DFT results

- Si diffusion along the coincidence-site-lattice interface between Rh(111) and N-terminated WC-structured TaN(0001), 16:13 coincidence cell, rotation angle 13.9°, TaN strained by 1.5% and 1.5%: RPBE (remark: the same calculation in r2SCAN missed its lab check; an idealized interface) migration barrier of the Si_Rh–V_Rh complex in the [-101] direction 1.69 eV, migration barrier of the Si_Rh–V_Rh complex in the [1-21] direction 1.69 eV